Computed values

At the revTPSS level, Ga2GeMnO6 in P-6m2 shows a theoretical band gap Eg of 0.0 eV. According to HSE, GeSb2Zn in R3m has a theoretical band gap Eg of 0.0 eV. According to HSE06@PBE, ordered MoS1.5Te0.5 in P3m1 has a theoretical band gap Eg of 0.7 eV. According to r²SCAN, TaVO4 in Pmn21 (on the lattice of TaNbO4) has a theoretical band gap Eg of 0.0 eV.